| compound | symmetry | case | method | strain normal to the (0001) plane [%] |
|---|---|---|---|---|
| epsilon-indium(II) selenide | - | -3% biaxial strain parallel to (0001) | PBE+D3(BJ) | 2.155 |
| Mn3SnN | R-3m | +1% biaxial strain in the (0001) plane | DFT (PBE) | -0.529 |
| CdI2-type magnesium diiodide | - | -0.8% biaxial strain parallel to (0001) | r2SCAN+D3(BJ) | 0.442 |
| Y2SSe2 | P-6m2 | -1% biaxial strain in the (0001) plane | DFT (PBEsol) | 0.176 |
| ordered Hg₀.₂₅Cd₀.₇₅S₀.₅Se₀.₅ | P3m1 | -1% biaxial strain parallel to (0001) | r2SCAN meta-GGA | 0.942 |
| Pb₄Sn₃Se₇ | R3̄m | -1% biaxial strain parallel to (0001) | DFT-LDA | 1.111 |
| TiSi₆C₇ | R3m | +1.5% biaxial strain parallel to (0001) | DFT (PBEsol) | -0.444 |
| Cd₃Be₃SSe₅ | P3m1 | -3% biaxial strain parallel to (0001) | DFT (PBE) | 1.571 |
| ordered Mg₀.₂₅Hg₀.₃₇₅Zn₀.₃₇₅S | P3m1 | -2% biaxial strain parallel to (0001) | DFT (PBE) | 1.510 |
| TaNbCo4 | P-6m2 | +2% biaxial strain in the (0001) plane | DFT (PBEsol) | -1.529 |
| Co₂Al₅ | P6₃/mmc | -3% biaxial strain parallel to (0001) | r2SCAN meta-GGA | 1.642 |
| ordered TaS₀.₅Se₁.₅ | R3m | -1.5% biaxial strain parallel to (0001) | PBE+D3(BJ) | 0.531 |
| ZrPtSe4 | P-3m1 | +1.6% biaxial strain in the (0001) plane | PBE+D3(BJ) | -1.145 |
| vanadium(III) nitride (VN) | P6₃/mmc | -2% biaxial strain parallel to (0001) | r2SCAN meta-GGA | 0.922 |
| carbon (C) | R3̄m | +0.8% biaxial strain parallel to (0001) | rev-vdW-DF2 | 0.196 |
| TiSn₂Se₆ | R3̄ | -0.5% biaxial strain parallel to (0001) | PBE+D3(BJ) | 0.636 |